Calculated properties

* Li₄PtCdPb₂ [P4̄m2, #115]: r²SCAN Fermi-level density of states g(E_F) in the presence of SOC 0.28 per eV per atom